crystal & symmetry & case & functional & result \\
\hline
tetragonal Mo$_2$B & - & - & WC & mean density of states in a window of roughly ±0.4 eV centred on E$_F$ 0.661 states/eV per atom \\
TaIrRhZn & I-4m2 & - & AM05 & mean density of states in a window of roughly ±0.4 eV centred on E$_F$ 0.305 states/eV per atom \\
V$_2$Co$_3$Rh$_3$ intermetallic & R-3m, no. 166 & 1/1 SL & PBEsol & mean density of states in a window of roughly ±0.4 eV centred on E$_F$ 0.921 states/eV per atom \\
Fe2NiAl & F-43m & - & PBEsol & mean density of states in a window of roughly ±0.4 eV centred on E$_F$ 0.702 states/eV per atom; spin polarization around the Fermi energy -27.13 %; maximum atom-resolved spin moment 2.542 μ_B; MAE (positive for easy axis) 0.000 meV/atom; K$_u$ 0.000 MJ/m³; atomic orbital magnetic moment (most magnetic element) 0.041 μ_B \\
LaFeC$_2$ (lanthanum iron carbide) & Cc, no. 9 & - & PBEsol & mean density of states in a window of roughly ±0.4 eV centred on E$_F$ 0.620 states/eV per atom; spin polarization around the Fermi energy -52.53 %; maximum atom-resolved spin moment 0.946 μ_B \\
LaScAl$_4$ intermetallic & F-43m, no. 216 & 1/1 SL & r²SCAN & mean density of states in a window of roughly ±0.4 eV centred on E$_F$ 0.567 states/eV per atom; arithmetic mean of the Voigt and Reuss shear moduli 44.96 GPa; Hill Young's modulus E$_H$ 113.2 GPa; Poisson's ratio (Hill) 0.259; speed of sound (longitudinal, polycrystalline) 5.902 km s⁻¹; polycrystalline transverse sound velocity 3.366 km s⁻¹ \\
Hf$_4$Co$_2$NiPt intermetallic & P-1, no. 2 & 2/2 SL & PBEsol & mean density of states in a window of roughly ±0.4 eV centred on E$_F$ 0.715 states/eV per atom \\
Ti$_6$NbMoCu$_4$ intermetallic & Pmmm, no. 47 & 2/2 SL & PBEsol & mean density of states in a window of roughly ±0.4 eV centred on E$_F$ 1.167 states/eV per atom; spin polarization around the Fermi energy 2.54 %; maximum atom-resolved spin moment 0.575 μ_B \\